DFT results

According to HSE06, a neutral Ga vacancy (site 3 of 4) in Ga9NAs8 (P31m) (36-atom cell) has a calculated energy gap between occupied and unoccupied states of 0.000 eV.

According to SOGGA, the point defect P(Se) in PdSiS₂Se (C2/m) (1 out of 6) has a calculated energy gap between occupied and unoccupied states of 0.329 eV.

At the LDA level, TaRuFeAl (F-43m) shows a calculated energy gap between occupied and unoccupied states of 0.123 eV.

At the r2SCAN+rVV10 level, the neutral point defect Te(Mo) (next to 6 Te) in WMo₃S₂Te₆ (Imm2) (24 atoms/cell) shows a calculated energy gap between occupied and unoccupied states of 0.000 eV.

At the LMBJ level, the point defect Sr(Ru) in FeSi-type RuSi (P2₁3) (1 out of 16) shows a calculated energy gap between occupied and unoccupied states of 0.000 eV.

At the HSE03 level, the neutral point defect P(In) (site 2 of 2) in In₃AlP₂As₂ (C2) (32 atoms/cell) shows a calculated energy gap between occupied and unoccupied states of 0.000 eV and a max. atomic spin moment m_s of 0.000 μB.

At the PBEsol level, the neutral point defect V(P) in Al₆PAs₃Sb₂ (P3m1) (48 atoms/cell) shows a calculated energy gap between occupied and unoccupied states of 0.000 eV.

According to HSE06+D3(BJ), a neutral Zr vacancy in Zr2TiS6 (P-3m1) (36-atom cell) (remark: doubtful: the moment doesn't fit the electron count, so bands are partly filled on this k-mesh) has a calculated energy gap between occupied and unoccupied states of 0.000 eV, a net magnetic moment of the simulation cell (spin only) of 1 μB and a max. atomic spin moment m_s of 0.341 μB.